Task: estimate the SevenNet-0 (machine-learned potential) result for Ba1 Pt2 Zn2 (I4/mmm).
Answer: lowest zone-centre optic mode frequency (negative when imaginary) 51.54 1/cm